DFT results

| formula | symmetry | case | functional | remark | result |
|---|---|---|---|---|---|
| Ta | #229 | step running along the [001] direction on the (110) facet, unreconstructed monatomic step, vicinal (210) surface, terrace width 7.0 Å, Ta atom with coordination number 13 (cutoff 3.41 Å) | PBEsol | - | outward displacement from the bulk position normal to the vicinal surface -0.03 angstrom; average relative bond-length change Δd/d_bulk -0.9 %; centre of gravity of the occupied d states referenced to the Fermi energy -1.86 eV |
| amorphous SiO2 with 4.1 OH per nm² | - | reaction O-H* + HfCl4 → O-HfCl3* + HCl at a full inhibitor layer of trimethoxy(propyl)silane (bound by Si(nPr)(OMe)3 + H* → SiC5H13O2* + CH4O; 2.8 per nm²), 1.45 nm² cell | rev-vdW-DF2//r2SCAN+rVV10 | not checked against measurements; an unconfirmed saddle; one patch of a glass that a learned potential made; the slab has a lower form | transition-state energy referenced to the reactants at infinite separation 0.40 eV; ΔE‡ (from the adsorbed state) 1.17 eV; change in transition-state energy on inhibition, inhibited minus uninhibited, most favourable site on each surface 0.86 eV |
| bare Mo(110) slab | - | reaction C5H13O2Si* + H2O → C5H14O2Si + OH* at a full inhibitor layer of trimethoxy(propyl)silane (bound by Si(nPr)(OMe)3 → SiC5H13O2* + CH2O* + ½ H2; 2.0 per nm²), 1.54 nm² surface unit cell, gas-phase pressure of 10 Pa | transition-state theory on rev-vdW-DF2//r2SCAN+rVV10 | r2SCAN+rVV10 missed its lab check on layers' densities and losses; the saddle may be that of another motion | activation energy for reaction out of the adsorbed state from the Arrhenius equation at 250 °C 0.41 eV; log10 of the first-order rate constant for reaction of the adsorbed species, in s⁻¹, at 250 °C 9.4; base-10 logarithm of the reactive sticking coefficient, 250 °C -3.6 |
| gas-phase dissociative ionization e⁻ + Ge(allyl)Cl3 → Ge(allyl)Cl2 + Cl⁺ + 2 e⁻ | - | - | r2SCAN-D4//ωB97X-D3(BJ) | not checked against measurements | minimum energy thermochemically required for the reaction at 0 K 16.87 eV |